Simulation summary

At the HSE06 on r²SCAN geometries level, an In atom (bonded to 5 O at 2.04 to 2.26 Å) in amorphous InGaZnO4 cooled from the melt at 270 K/ps (pristine, quenched model 4) (remark: such values missed their lab check, which had only other elements; a learned potential made the glass) shows a nuclear quadrupole interaction constant C_Q(¹¹⁵In) of -211 MHz. According to LAK on r²SCAN geometries, an In atom (bonded to 7 O; 3.60 Å from the defect) at an O vacancy holding one H (charge +1; as H on metal; the missing O was bonded to 3 In; nearest metals In at 1.9 Å, In at 2.0 Å, In at 2.9 Å, In at 3.6 Å and In at 3.7 Å) in amorphous In2O3 (remark: such values missed their lab check, which had only other elements; a learned potential made the glass) has a nuclear quadrupole interaction constant C_Q(¹¹⁵In) of 127 MHz. According to LAK on r²SCAN geometries, an In atom (bonded to 6 O; 3.75 Å from the defect) at an O vacancy (charge 0; the missing O was bonded to 3 In; nearest metals In at 1.7 Å, In at 1.9 Å, In at 2.3 Å, In at 3.1 Å and Ga at 3.3 Å) in a-In–Ga–Zn–O with cation ratio In:Ga:Zn = 2:1:1 (remark: such values missed their lab check, which had only other elements; a learned potential made the glass; the sign means little, as η is near 1) has a nuclear quadrupole interaction constant C_Q(¹¹⁵In) of 115 MHz.